Calculated properties

r²SCAN+rVV10 gives the clean NiAl(110) surface with an adsorbed Ir_4 cluster (most stable cluster geometry obtained, surface reaction not included) (remark: this method missed its lab check; a larger cell may hold a lower, longer shape; rests on an intact structure that is metastable against reacting with the surface) an energy per atom to break the cluster up completely into isolated adatoms on the surface of 0.50 eV, an E_(N−1) + E$_{1}$ − E$_{N}$ (adsorbed clusters and isolated adatom) of 0.60 eV, a ΔE per atom relative to bulk metal of 1.38 eV, an average binding energy per atom of the supported cluster, free-atom reference (positive = bound) of 6.20 eV and a splitting energy into 2-atom + 2-atom adsorbed clusters of 1.11 eV. DFT-PBEsol gives Cu_6 supported on Si(100)(2×1)-Cl, two Cl per dimer (one on each dimer atom) (most stable cluster geometry obtained, surface reaction not included) (remark: the same calculation in r2SCAN+rVV10 missed its lab check; an atom lies within the surface; a larger cell may hold a lower, longer shape; rests on an intact structure that is metastable against reacting with the surface) an energy per atom to break the cluster up completely into isolated adatoms on the surface of 0.47 eV, an E_(N−1) + E$_{1}$ − E$_{N}$ (adsorbed clusters and isolated adatom) of 0.32 eV, a ΔE per atom relative to bulk metal of 1.11 eV, an average binding energy per atom of the supported cluster, free-atom reference (positive = bound) of 2.97 eV, a splitting energy into 4-atom + 2-atom adsorbed clusters of 0.59 eV and a splitting energy into 3-atom + 3-atom adsorbed clusters of 0.29 eV. RPBE gives titanium cluster (n = 4) on a bare theta-phase TaN(0001) substrate with an tantalum-terminated surface (most stable cluster geometry obtained, surface reaction not included) (remark: the same calculation in r2SCAN+rVV10 missed its lab check) an energy per atom to break the cluster up completely into isolated adatoms on the surface of 0.02 eV, an E_(N−1) + E$_{1}$ − E$_{N}$ (adsorbed clusters and isolated adatom) of -0.18 eV, a ΔE per atom relative to bulk metal of -0.07 eV, an average binding energy per atom of the supported cluster, free-atom reference (positive = bound) of 4.88 eV and a splitting energy into 2-atom + 2-atom adsorbed clusters of 0.37 eV. r²SCAN+rVV10 gives Ru(0001)-supported Sn4 cluster (most stable cluster geometry obtained, surface reaction not included) (remark: this method missed its lab check; the program warned about an electronic state) an energy per atom to break the cluster up completely into isolated adatoms on the surface of 0.16 eV, an E_(N−1) + E$_{1}$ − E$_{N}$ (adsorbed clusters and isolated adatom) of 0.24 eV, an average binding energy per atom of the supported cluster, free-atom reference (positive = bound) of 4.87 eV and a splitting energy into 2-atom + 2-atom adsorbed clusters of 0.35 eV. DFT-PBEsol predicts that the clean GaN(10$\bar{1}$0) surface with an adsorbed Au_6 cluster (most stable cluster geometry obtained, surface reaction not included) (remark: the same calculation in r2SCAN+rVV10 missed its lab check; a larger cell may hold a lower, longer shape) has an energy per atom to break the cluster up completely into isolated adatoms on the surface of 0.93 eV, an E_(N−1) + E$_{1}$ − E$_{N}$ (adsorbed clusters and isolated adatom) of 1.09 eV, a ΔE per atom relative to bulk metal of 0.69 eV, an average binding energy per atom of the supported cluster, free-atom reference (positive = bound) of 3.04 eV, a splitting energy into 4-atom + 2-atom adsorbed clusters of 0.70 eV and a splitting energy into 3-atom + 3-atom adsorbed clusters of 1.44 eV. r²SCAN+rVV10 gives Co(0001)-supported Al5 cluster (most stable cluster geometry obtained, surface reaction not included) (remark: this method missed its lab check; a larger cell may hold a lower, longer shape) an energy per atom to break the cluster up completely into isolated adatoms on the surface of 0.23 eV, an E_(N−1) + E$_{1}$ − E$_{N}$ (adsorbed clusters and isolated adatom) of 0.47 eV, a ΔE per atom relative to bulk metal of -0.41 eV, an average binding energy per atom of the supported cluster, free-atom reference (positive = bound) of 4.15 eV and a splitting energy into 3-atom + 2-atom adsorbed clusters of 0.59 eV. r²SCAN+rVV10 gives a 3-atom Pd cluster on monolayer MoS2 (lowest form found, unreacted with the surface) (remark: this method missed its lab check) an energy per atom to break the cluster up completely into isolated adatoms on the surface of 0.18 eV, an E_(N−1) + E$_{1}$ − E$_{N}$ (adsorbed clusters and isolated adatom) of 0.39 eV and an average binding energy per atom of the supported cluster, free-atom reference (positive = bound) of 2.82 eV. RPBE predicts that 4-atom copper cluster on the (100) surface of copper (most stable cluster geometry obtained, surface reaction not included) (remark: the same calculation in r2SCAN+rVV10 missed its lab check; a larger cell may hold a lower, longer shape) has an energy per atom to break the cluster up completely into isolated adatoms on the surface of 0.26 eV, an E_(N−1) + E$_{1}$ − E$_{N}$ (adsorbed clusters and isolated adatom) of 0.40 eV, a ΔE per atom relative to bulk metal of 0.29 eV, an average binding energy per atom of the supported cluster, free-atom reference (positive = bound) of 2.75 eV and a splitting energy into 2-atom + 2-atom adsorbed clusters of 0.47 eV.